Computed values

sX-LDA predicts that AlB2As3 [P63mc] has a strong optical absorption onset E_onset at 10 μm⁻¹ of 3.030 eV, a reflectance (589 nm) of 30.09 %, a n(589 nm) of 3.429, an extinction coefficient at 589 nm of 0.060, a n(193 nm) of 2.006 and an extinction coefficient at 193 nm of 3.252.